Computed values

Al2CuCo(100) slab [Pmn21, No. 31], 4.1 Å film | PBEsol | work function 4.6 eV
WMo [Cmmm], (010) surface, 11.1 Å film | PBEsol | work function 4.7 eV
BaCa [Pm-3m], (110) surface, 16.4 Å film | PBEsol | work function 2.5 eV
TaAsO [P21/c], (010) surface, 8.4 Å film | PBEsol | work function 4.4 eV
TiGeSi [P21/c], (010) surface, 7.3 Å film | PBE | work function 3.8 eV
SnTiS4 [P2/m, No. 10], 2D sheet, 1 layer | rVV10 (remark: doubtful) | work function 6.4 eV
VBiC2 [P3m1, No. 156], 2D sheet, 1 layer | LDA (remark: doubtful) | work function 4.4 eV
Lu2Pt2BiSb [R3m], (11-20) surface, 9.2 Å film | PBEsol (remark: doubtful) | work function 3.7 eV
In3Ni2(0001) slab [P-3m1, No. 164], 21.5 Å film | PBEsol | work function 4.2 eV
WN(10-10) slab [P63mc, No. 186], 10.1 Å film | LDA | work function 5.2 eV [measured: WN (phase not stated): work function 5 eV (capacitor top electrode material)]
MoTaZr(010) slab [Cmmm, No. 65], 6.9 Å film | PBE | work function 4.3 eV
SnInAu, (110) thin film, about 9 Å thick, with Bi for the outermost In | PW91 | work function 4.2 eV
ScBC, (11-20) thin film, about 7 Å thick, with Hf for the outermost Sc | optB88-vdW | work function 4.2 eV
TaNbBi2 [Imm2], (010) surface, 3.9 Å film | PBE | work function 4.5 eV
NbMoSe4, sheet | r2SCAN | work function 5.7 eV
Li2AgSn2 [I41/amd], (001) surface, 5.0 Å film | WC | work function 3.3 eV
Au [Fm-3m], (001) surface, 6.1 Å film | rSCAN | work function 5.2 eV [measured: work function 5.47 eV (fcc, single crystal, (001) face)]
TaTiSi4(010) slab [P2/c, No. 13], 8.6 Å film | PBEsol | work function 4.2 eV
NbHfSe4, 2D sheet | PBE | work function 5.0 eV
D022 Al3V(100) slab, 7.5 Å film | PBE | work function 4.5 eV
Ni4Pd(100) slab [C2/m, No. 12], 10.8 Å film | LDA | work function 4.8 eV
NiCoB2(010) slab [Amm2, No. 38], 8.6 Å film | PBE | work function 4.8 eV
Heusler Pd2LiGe(110) slab [Fm-3m, No. 225], 8.5 Å film | PBE | work function 4.0 eV
TaTiO4 [Cmmm], (010) surface, 10.2 Å film | PBE | work function 4.2 eV